Calculated properties

4H-SiC, B_Si–Ga_Si pair, 4H polytype, charge -1, spin 1/2, on the hexagonal site of Si and the hexagonal site of Si, about C1 symmetry, nucleus: C with 1 B at 1.67 Å, 2 Si at 1.89 Å and 1 Ga at 2.15 Å, with the most spin by DD-PBE0 on HSE06 geometries → isotropic ¹³C hyperfine coupling constant 31.0 MHz, dipolar part of the ¹³C hyperfine interaction, (A∥ − A_iso)/2 33.7 MHz, net spin within the atom's Voronoi cell 0.350 electrons